formula & space group & functional & volume [Å³/atom] \\
\hline
MgBF$_4$I & Cm & r2SCAN & 17.1 \\